Simulation summary

* GeBi2Sb2Se7 (space group P-3m1): r2SCAN hole mass (harmonic mean over directions) 0.257 m_e
* CaZrPb2O6 (space group P4mm): r2SCAN (remark: doubtful) hole mass (harmonic mean over directions) 1.459 m_e
* bismuthinite (Bi2S3), -1.5% biaxial strain in the (100) plane: r2SCAN+D3(BJ) hole mass (harmonic mean over directions) 2.397 m_e, energy relative to the unstrained cell 3.457 meV/atom, mean in-plane stress, positive in tension -1.459 GPa
* CaZnAsI (space group R-3m), +3.6% shear strain between [1-100] and [0001]: SOGGA hole mass (harmonic mean over directions) 0.271 m_e
* Lu2S3 (space group Pnma), +1% uniaxial strain along [001]: r2SCAN hole mass (harmonic mean over directions) 0.530 m_e, energy relative to the unstrained cell 0.428 meV/atom, uniaxial stress, positive in tension 0.832 GPa
* ordered In0.4Al0.6P (space group R3m), +2% biaxial strain in the (0001) plane, other dimensions held: LDA hole mass (harmonic mean over directions) 0.259 m_e
* PbSe (space group Cmcm), on the lattice of PbS: vdW-DF-C09 (remark: doubtful) hole mass (harmonic mean over directions) 0.118 m_e [experiment: unstrained PbSe (Fm-3m): hole mass 0.34 m_e (300 K)]
* AgAlO2 (space group P63/mmc): PBEsol (remark: doubtful: two programs disagree under PBEsol) hole mass (harmonic mean over directions) 3.545 m_e
* SrInAgSSe2 (space group Cmcm): r2SCAN hole mass (harmonic mean over directions) 0.720 m_e
* CsTaI6 (space group C2/m): PBEsol hole mass (harmonic mean over directions) 0.483 m_e
* MgTa2S4 (space group Imm2): r2SCAN (remark: doubtful: the gap is so narrow that the bands may be inverted) hole mass (harmonic mean over directions) 0.551 m_e
* ZnSiPSb (space group Cc), on the lattice of ZnSiPAs: PBEsol hole mass (harmonic mean over directions) 0.200 m_e, shear modulus (Hill average) 42.96 GPa, Young's modulus (Hill average) 114.9 GPa, Poisson's ratio (Hill average) 0.338, longitudinal speed of sound in a polycrystal 5.856 km/s